crystal, system, functional, remark, result
"initially bare CoSi2(111), ending in a Si-Co-Si trilayer, after adsorbing 3.6 Cl per nm²", 1.10 nm² cell, r²SCAN+rVV10, from a provisional projection, "initial-state average ICOHP of the back bonds to Co left unbroken, for surface Si that gains 1 added Cl neighbours -2.43 eV; ICOHP_avg,after of retained Si–Co back bonds for surface Si coordinated by 1 added Cl -1.89 eV"
amorphous InGaZnO4 (cooled at 270 K/ps), "O atom (bonded to 2 In and 1 Ga; to 2 In, 1 Ga and 1 Zn without the defect; 2.75 Å from the defect) at interstitial H (charge +1; as a hydroxyl; nearest metals Zn at 2.6 Å, In at 2.6 Å, In at 2.7 Å, Zn at 2.9 Å and Ga at 3.2 Å)", HSE06 on r²SCAN geometries, such values missed their lab check; a learned potential made the glass; includes a lasting rearrangement of the glass, ¹⁷O NMR quadrupolar coupling parameter C_Q 5.25 MHz
fluorinated (-111)-oriented slab of monoclinic ZrO2 with 18.0 × 10¹⁴ fluorine atoms per cm², "reaction Zr* + 4 F* + 2 iPrOH(g) → Zr vacancy + ZrF2(OiPr)2(g) + 2 HF(g) at a top Zr atom (originally bonded to 6 F; already out on the surface, 6.4 Å from its lattice site), for a reconstructed variant of the surface, lateral cell area 1.33 nm²", ωB97M-V//r²SCAN+rVV10, "r2SCAN+rVV10 missed its lab check on which materials etch; the last uptake includes an O atom's return to its site; the surface has many rebuilt forms, and lower ones may exist; the surface is metastable, as it has a lower form", overall reaction energy per removed atom 3.25 eV
polar Pca2₁ ZrO2 with cation-site Sc and anion-site H fractions of 3.12% and 1.56% respectively, "relaxed lattice parameters and positions (zero stress), one Zr31ScO63H SQS, no configurational averaging", r²SCAN, not checked against measurements, unit-cell dimension a 5.280 Å; lattice parameter b 5.070 Å; unit-cell edge c 5.098 Å
hexagonal lanthanum(III) oxide, "La-site Ti (Ti_La), overall spin moment 1 μB when the defect charge is +2, 0 μB when it is +1", r²SCAN + one-dimensional multiphonon theory with HSE06 coupling, "one charge would lose its carrier to a band; the host also self-traps holes; from an extrapolated curve; such values missed their lab check badly, and real capture can be far faster", "hole-capture cross section of the +1 charge state at 300 K, direct multiphonon process 8.1e-21 cm²"
the reaction CH3CH2CH2* → CH3CHCH2* + H* on Si/Ti-terminated Ti5Si3(0001), -, harmonic transition-state theory on RPBE//rev-vdW-DF2, the program warned about an electronic state, "log10(k_1/s⁻¹), forward step, T = 200 °C 4.4; log10(k_1/s⁻¹), forward step, T = 300 °C 5.9; log10(k_1/s⁻¹), forward step, T = 400 °C 7.0; log₁₀(k_−1/s⁻¹), reverse step, per site with θ = 1 for each reacting adsorbate, T = 300 °C -0.2"
pristine Mo(110), "band of the bend of CH bonded to two C and two Mo (the 3rd highest in wavenumber of 3 such; one mode per cell) at the reacting site after the step aniline → NHPh* + H* (aniline dissociates at a bond to H), slab model with a cell area of 1.1 nm²", r²SCAN+rVV10, such values missed their lab check in r2SCAN+rVV10; the product may have lower forms, ν̃_harm 835 cm^-1
N diffusion along the coincidence interface of Cu(111) with Ti(0001), "matched at 4:3 surface cells, rotated by 30°, Ti strained by -0.6% and -0.6%", r²SCAN, this method missed its lab check; an idealized interface; the defect probably lies lower away from the interface, interstitial N E_m ∥ [-101] 0.20 eV; interstitial N E_m ∥ [1-21] 0.20 eV